Calculated properties

formula & system & functional & peak magnitude of the restoring force acting on the H recoil [eV/Å] & outward normal displacement of H at peak force [Å] & zenith angle of the direction of travel as the ejected H clears the surface [°] & in-plane E$_{k}$ of the H recoil as it escapes the surface [eV] & slab kinetic energy at the moment of H escape [eV] & maximum slab-atom displacement d$_{max}$ as the H clears the surface [Å] \\
\hline
hydrogen-terminated silicon (111) surface (one H per topmost atom) after uptake of 3.5 HCl per square nanometer & recoil ejection of H from the surface, 4.468 eV H recoil perpendicular to and away from the surface, site 0.20 Å below the outermost atom, 1 H–Si surface bond, cell area 1.15 nm², 0 K, one run & r²SCAN molecular dynamics & 2.77 & 1.06 & 49 & 0.31 & 0.05 & 0.09 \\
aminated monoclinic HfO2(001), with 3.8 bridging NH2 and 3.8 bridging OH per nm² & recoil ejection of H from the surface, kick along the outward normal to the H atom, which has 1 H-N bond to the surface and is outermost, 1.06 nm² cell at 0 K, one trajectory after a recoil of 5.673 eV & r²SCAN molecular dynamics & 5.08 & 0.44 & 39 & 0.15 & 0.42 & 1.32 \\